Simulation summary

Heusler AlNi2V by BLYP → electronic density of states near the Fermi level (within about 0.2 eV) 0.928 states/eV per atom, average band velocity magnitude at EF 2.370 10⁵ m/s
molybdenum(IV) oxide (P4_2/mnm), in the unit cell of VO2 by HSE06 hybrid DFT → electronic density of states near the Fermi level (within about 0.2 eV) 0.350 states/eV per atom
tantalum(II) oxide (R-3m), 8 GPa by HISS → electronic density of states near the Fermi level (within about 0.2 eV) 0.335 states/eV per atom, average band velocity magnitude at EF 9.956 10⁵ m/s
LaAu2Zn2B (P4/mmm), on the lattice of LaRh2Zn2B by LAK → electronic density of states near the Fermi level (within about 0.2 eV) 0.497 states/eV per atom